tetragonal ordered Mg0.5Zn0.5Se (P-4m2), Mg-site W (W_Mg), chemically ordered alloy
functional: r2SCAN+rVV10
remark: the spin is unsure; this charge state isn't settled
local magnetic moment on the W atom in charge state +3, within its PAW sphere: 0.84 μB
local magnetic moment on the W atom in charge state +2, within its PAW sphere: 1.60 μB